DFT results

1. trigonal HfPtSe3Te (P3m1), (0001) in-plane biaxial strain of +1.5%: rVV10 density of states within about 0.2 eV of the Fermi level 0.185 states/eV per atom, energy relative to the unstrained cell 4.468 meV/atom, mean in-plane stress, positive in tension 1.850 GPa
2. rhombohedral Ba-Ni-Sn compound BaNiSn2 (R-3m): DFT-LDA density of states within about 0.2 eV of the Fermi level 0.447 states/eV per atom, mean Fermi velocity 5.634 10⁵ m/s
3. rhombohedral Au2GeSb (R-3m): HSE density of states within about 0.2 eV of the Fermi level 0.376 states/eV per atom, mean Fermi velocity 11.90 10⁵ m/s
4. tetragonal yttrium palladium silicide YPd6Si (P4/mmm): optB88-vdW density of states within about 0.2 eV of the Fermi level 0.400 states/eV per atom
5. Ir2InAl (P4/mmm): WC density of states within about 0.2 eV of the Fermi level 0.329 states/eV per atom, mean Fermi velocity 7.226 10⁵ m/s
6. Co4GaAlSn2 (Pmmm): HSE12s density of states within about 0.2 eV of the Fermi level 0.390 states/eV per atom, spin polarisation near the Fermi level -27.43 %, largest spin moment on one atom 2.034 μB
7. tetragonal lanthanum magnesium nitride La3MgN (P4/mmm), at the lattice parameters of La3ZnN: r²SCAN density of states within about 0.2 eV of the Fermi level 0.763 states/eV per atom, Drude plasma energy (mean over directions) 4.142 eV, Drude plasma energy (in the basal plane) 4.462 eV, Drude plasma energy (along c) 3.411 eV, resistivity times mean free path, ρλ (mean over directions) 13.49 10⁻¹⁶ Ω m², resistivity times mean free path, ρλ (in the basal plane) 11.35 10⁻¹⁶ Ω m²
8. orthorhombic vanadium molybdenum silicide VMoSi (Ima2): TPSS density of states within about 0.2 eV of the Fermi level 0.921 states/eV per atom
9. ZrCuAg (I4mm): AM05 density of states within about 0.2 eV of the Fermi level 0.529 states/eV per atom, mean Fermi velocity 2.793 10⁵ m/s
10. cubic Mg-Hf-Pt-Zn compound MgHfPtZn (F-43m): HSE density of states within about 0.2 eV of the Fermi level 0.362 states/eV per atom, mean Fermi velocity 5.093 10⁵ m/s, shear modulus (Hill average) 51.64 GPa, Young's modulus (Hill average) 136.8 GPa, elastic constant C11 165.2 GPa, elastic constant C12 112.0 GPa
11. tetragonal Ta-In compound Ta3In (P4/mmm): GGA-PBEsol density of states within about 0.2 eV of the Fermi level 0.542 states/eV per atom, mean Fermi velocity 3.870 10⁵ m/s, shear modulus (Hill average) 80.22 GPa, Young's modulus (Hill average) 208.0 GPa, elastic constant C11 256.3 GPa, elastic constant C12 152.8 GPa
12. Fe5NiGa2 (I4/mmm): PBEsol+SOC density of states within about 0.2 eV of the Fermi level 0.695 states/eV per atom, largest spin moment on one atom 2.409 μB, largest orbital moment on one atom, in size 0.067 μB
13. RuIr (P-6m2): HISS density of states within about 0.2 eV of the Fermi level 0.628 states/eV per atom, mean Fermi velocity 7.439 10⁵ m/s
14. Mg2La2Ag3AuAl2 (C2): DFT-LDA density of states within about 0.2 eV of the Fermi level 0.767 states/eV per atom
15. tetragonal Ba-Mg compound BaMg (P4/mmm): HSE density of states within about 0.2 eV of the Fermi level 0.774 states/eV per atom, mean Fermi velocity 5.325 10⁵ m/s
16. hexagonal barium palladium arsenide BaPdAs (P-6m2): r²SCAN density of states within about 0.2 eV of the Fermi level 0.582 states/eV per atom, mean Fermi velocity 4.751 10⁵ m/s, Drude plasma energy (mean over directions) 4.287 eV, Drude plasma energy (in the basal plane) 5.176 eV, Drude plasma energy (along c) 1.242 eV, resistivity times mean free path, ρλ (mean over directions) 18.17 10⁻¹⁶ Ω m²
17. Fe2Ga2S5 (P-3m1), -1.2% uniaxial strain along [11-20]: rVV10 (remark: not the ground state) density of states within about 0.2 eV of the Fermi level 0.806 states/eV per atom, spin polarisation near the Fermi level -61.91 %, largest spin moment on one atom 3.218 μB, energy relative to the unstrained cell 0.866 meV/atom, uniaxial stress, positive in tension -0.978 GPa
18. Ti4Si3Pt (Cmmm): vdW-DF3-opt1 density of states within about 0.2 eV of the Fermi level 0.649 states/eV per atom
19. hexagonal La-Ir compound LaIr (P63/mmc): r²SCAN density of states within about 0.2 eV of the Fermi level 0.351 states/eV per atom, mean Fermi velocity 4.855 10⁵ m/s
20. tetragonal lanthanum nickel copper silicide LaNiCuSi2 (I-4m2): r2SCAN+rVV10 density of states within about 0.2 eV of the Fermi level 0.419 states/eV per atom
21. monoclinic Y-Cu-Ga compound Y2Cu3Ga (Cm): r²SCAN density of states within about 0.2 eV of the Fermi level 0.599 states/eV per atom, Drude plasma energy (mean over directions) 3.480 eV, resistivity times mean free path, ρλ (mean over directions) 17.62 10⁻¹⁶ Ω m²
22. trigonal Ta-Mo compound Ta5Mo (P-3m1): r²SCAN density of states within about 0.2 eV of the Fermi level 1.087 states/eV per atom, Drude plasma energy (mean over directions) 6.357 eV, Drude plasma energy (in the basal plane) 6.485 eV, Drude plasma energy (along c) 6.095 eV, resistivity times mean free path, ρλ (mean over directions) 6.721 10⁻¹⁶ Ω m², resistivity times mean free path, ρλ (in the basal plane) 6.335 10⁻¹⁶ Ω m²
23. orthorhombic mercury tin selenide HgSnSe (Cmme), (001) in-plane biaxial strain of +1%: r²SCAN density of states within about 0.2 eV of the Fermi level 0.114 states/eV per atom
24. cubic yttrium aluminum carbide Y6Al2C (Fm-3m): HSE (remark: doubtful: the average over energy may be far from the value at the Fermi level itself, and can even change the other way) density of states within about 0.2 eV of the Fermi level 0.577 states/eV per atom
25. tetragonal RuWCN (I41md): HSE density of states within about 0.2 eV of the Fermi level 0.332 states/eV per atom
26. tetragonal La-In-Al compound LaIn2Al2 (I4/mmm): PBEsol+SOC density of states within about 0.2 eV of the Fermi level 0.547 states/eV per atom
27. Ta5Hg (P4/mmm), on the lattice of Zr5Hg: r²SCAN density of states within about 0.2 eV of the Fermi level 1.010 states/eV per atom
28. orthorhombic Pd-Au-In compound PdAuIn (Imma), at the lattice parameters of NiAuIn: BLYP density of states within about 0.2 eV of the Fermi level 0.264 states/eV per atom
29. LaIrAs (I41md), -2% biaxial strain in the (100) plane: revTPSS density of states within about 0.2 eV of the Fermi level 0.627 states/eV per atom
30. GeSe2 (R-3m), on the lattice of PtSe2: r2SCAN-L density of states within about 0.2 eV of the Fermi level 0.450 states/eV per atom, mean Fermi velocity 4.295 10⁵ m/s
31. hexagonal yttrium zirconium copper germanide YZrCu2Ge2 (P-6m2): GGA-PBEsol density of states within about 0.2 eV of the Fermi level 0.342 states/eV per atom, shear modulus (Hill average) 69.96 GPa, Young's modulus (Hill average) 174.6 GPa, elastic constant C11 239.9 GPa, elastic constant C12 76.58 GPa, elastic constant C13 78.38 GPa
32. tetragonal calcium aluminum carbide Ca2AlC4 (I4/mmm): DFT-LDA density of states within about 0.2 eV of the Fermi level 0.562 states/eV per atom